With r²SCAN molecular dynamics, we obtain for the recoil ejection of SiF2 from the surface of α-cristobalite SiO2(101) with 4.9 F per nm², then modified (O replaced by 2 F: 0.6 per nm²) (SiF2 given 17.87 eV along the outward surface normal as one unit, bound by 2 Si-O bonds, Si 1.00 Å beneath the top atom, 1.63 nm² cell, T = 0 K, one MD run, leaving fragment counted as the kicked atoms and any ligands that stayed on them, without those that detached) a force opposing the fragment's departure at 7.52 fs of 8.90 eV/Å, a force opposing the fragment's departure at 15.42 fs of 9.79 eV/Å, a force opposing the fragment's departure at 26.15 fs of 9.58 eV/Å, a force opposing the fragment's departure at 43.38 fs of 4.61 eV/Å and a force opposing the fragment's departure at 78.43 fs of -1.48 eV/Å. Calculations on the recoil ejection of HfCl2 from the surface of rearranged form of bare monoclinic HfO2(001), then modified (added HCl: 5.7 per nm²) (kick along the outward normal to the group HfCl2 as a whole with ligands that it shared with its neighbours, which has 5 Hf-O and 1 Cl-Hf bonds to the surface and whose Hf lies 2.20 Å below the highest atom, 1.06 nm² cell at 0 K, one trajectory after a recoil of 10.75 eV, the departing fragment being the kicked atoms with any ligands that hung on them, less any that have broken away) with r²SCAN molecular dynamics (remark: may be off, as the trajectory didn't conserve energy well) yield a force opposing the fragment's departure at 317.39 fs of 1.06 eV/Å, a force opposing the fragment's departure at 498.89 fs of -0.30 eV/Å and a force opposing the fragment's departure at 601.79 fs of -0.12 eV/Å. Calculations on the recoil ejection of SiH from the surface of Si0.5Ge0.5(100)-(2×1):H surface with one H bonded to each dimer atom (kick 50° from the outward normal at a random open azimuth to the group SiH as a whole, which has 3 Si-Ge bonds to the surface and whose Si lies 1.47 Å below the highest atom, 1.22 nm² cell at 0 K, one trajectory after a recoil of 8.626 eV, the departing fragment being the kicked atoms with any ligands that hung on them, less any that have broken away) with r²SCAN molecular dynamics yield a force opposing the fragment's departure at 144.02 fs of 0.16 eV/Å.